| Formula | Space group | System | Method | Remark | Result |
|---|---|---|---|---|---|
| orthorhombic intermetallic CsCd2 | Imma, orthorhombic | - | r2SCAN | doubtful: two programs disagree under PBEsol | nearest-neighbor distance averaged over all atoms 3.297 Å; cell length c 8.809 Å; average distance from the Cd site to its 4 nearest neighbors 3.152 Å |
| tetragonal ScLi2Sb (scandium lithium antimonide) | P4/mmm, tetragonal | same cell size and shape as ScAg2Sb | PBEsol | - | nearest-neighbor distance averaged over all atoms 2.887 Å; average distance from the Li site to its 12 nearest neighbors 3.027 Å |
| MgCd2ZnSO3 | Pm | +1.6% uniaxial strain along [010], other dimensions held | HSE06 | - | nearest-neighbor distance averaged over all atoms 2.088 Å; minimum first-shell distance around Mg 1.998 Å; longest Mg–neighbour distance in the first coordination sphere 2.098 Å |
| TiNi2Al3 | P-3m1 | on the lattice of CoNi2Al3 | r2SCAN | - | nearest-neighbor distance averaged over all atoms 2.376 Å; average distance from the Ti site to its 8 nearest neighbors 2.596 Å |